Calculated properties

r2SCAN gives an O atom (bonded to 3 In and 1 Ga; 3.96 Å from the defect) at interstitial H (charge -1; as H on metal; nearest metals Zn at 1.6 Å, Zn at 1.9 Å, In at 2.5 Å, Zn at 2.7 Å and In at 2.8 Å) in melt-quenched amorphous InGaZnO4 (quench rate 3 K/ps) (remark: such values missed their lab check; a learned potential made the glass; usually not the lowest form at this charge; includes a lasting rearrangement of the glass) a ¹⁷O QCC (C_Q) of 2.42 MHz and an electric-field-gradient (EFG) asymmetry η of 0.54. RPBE on r2SCAN+rVV10 geometries gives Au adatom on a free-standing 1H-MoSe2 monolayer with a V_Se2 column vacancy (top and bottom Se of the same column missing) (remark: the same calculation in r2SCAN+rVV10 missed its lab check) an E_ads at the most favorable site, referenced to the isolated atom, positive for binding of 1.80 eV, a relative energy of the permeation transition state (reference: isolated atom) of 0.83 eV, a ΔE_min (ref. adatom on pristine sheet) of -1.47 eV and an energy at the top of the pass-through path measured from the adatom state on the pristine monolayer of 1.15 eV. ωB97X-D3(BJ) gives the reactant complex of the gas-phase ligand exchange CuI + Si2H6 → CuH + SiH3SiH2I (singlet) a ΔS with respect to the free reactants at 298 K and 1 bar of -132.5 J/(mol K), a bond length d_Cu–Si of the additional bond between the two reacting species of 2.41 Å, a Mayer bond order for the additional inter-reactant Cu-Si bond of 0.47 and a Hirshfeld group charge Q of the atoms originating from the first reactant of -0.08 e. HSE06-D3(BJ)//r2SCAN+rVV10 gives the etch step *Al + *NH + HCl(g) + H2O(g) → *Al-Cl + *NH-H + H2O(g) (HCl splitting its H-Cl bond over Al and NH, with H2O as the proton's relay) on AlN(10-10), with one F on each top Al and one H on each top N (0.93 nm² cell) (remark: not checked against measurements; other bonds change too) a ΔE_rxn (separated reactants → separated products, best site found) of 1.19 eV. transition-state theory on r2SCAN+rVV10 predicts that the reaction Mo(CO)6 → Mo(CO)5* + CO* at a full inhibitor layer of butanal (bound by butanal → C4H7O* + ½ H2; 5.9 per nm²), less one molecule per cell, on clean Mo(110) (1.54 nm² cell, gas at 10 Pa) (remark: not checked against measurements; with estimated vibrations) has a log10 of the site-normalised net rate (s⁻¹) at 150 °C, parallel reactions not considered of -18.1, a log10 of the site-normalised net rate (s⁻¹) at 250 °C, parallel reactions not considered of -15.3 and a log10 of the site-normalised net rate (s⁻¹) at 350 °C, parallel reactions not considered of -13.4. transition-state theory on r2SCAN+rVV10 gives the reaction SiH2I2 → SiH2I* + I* on amorphous Si3N4 with 4.3 NH2 and 4.3 NH per nm² (1.16 nm² cell, gas at 10 Pa) (remark: this method missed its lab check on sticking probabilities; its edge-sharing tetrahedra may be unusually reactive; one patch of a glass that a learned potential made; the adsorbed molecule has a nearly broken bond; the slab has a lower form; with estimated vibrations) a log10(A / s⁻¹) for the reaction from the adsorbed state at 250 °C of 11.7 and a log10[k(250 °C)/s⁻¹] for the adsorbed precursor state reacting of 2.8. transition-state theory on r2SCAN+rVV10 gives MoCl5 adsorbed on a full inhibitor layer of acetylacetone (enol) (bound by Hacac + OH* → C5H7O2* + H2O; 2.8 per nm²) on model of the native oxide film on cobalt, wurtzite CoO(0001) with bridging OH at a surface density of 5.7 nm⁻² (1.40 nm² cell, gas at 10 Pa) (remark: not checked against measurements; a surface atom is drawn up, over an unknown barrier; with estimated vibrations) a log10 θ_eq of the intact molecule at 400 °C, neglecting reactions of 0.0. transition-state theory on ωB97M-V//r2SCAN+rVV10 gives the reaction C6H11O* + H* → C6H12O at a full inhibitor layer of 3-hexyne (bound by hexyne + H* → C6H11*; 2.7 per nm²) on amorphous TiO2 surface bearing 4.1 OH groups per nm² (1.46 nm² cell) (remark: r2SCAN+rVV10 missed its lab check on layers' densities and losses; one patch of a glass that a learned potential made) a forward activation energy from the Arrhenius equation at 250 °C of 0.77 eV, a common logarithm of the forward-reaction rate coefficient in s⁻¹ at 250 °C of 5.7, a log10 of the back-reaction rate constant in s⁻¹ at 250 °C of 11.7, an E_A (Arrhenius) for volatile product desorption at 250 °C of 1.48 eV and a common logarithm of k_des in s⁻¹ for the volatile product at 250 °C of 4.5.